crystal  space group  case  theory  surface energy γ [J/m^2]
ZrSe  I41md  (105) surface  r²SCAN  1.56
Sc4Zr2Cu8Be12Zn3(001) surface  I4/mmm  -  r²SCAN  1.83